{"formula": "Mo1 Nb1 Rh1 Ta1", "sg": "No. 216", "xc": "DFT (PBEsol)", "lowest optical phonon at the zone centre (negative if imaginary) [cm⁻¹]": 148.5, "electron-phonon coupling constant λ": 0.925, "electrons' mean free path at 300 K [nm]": 2.626}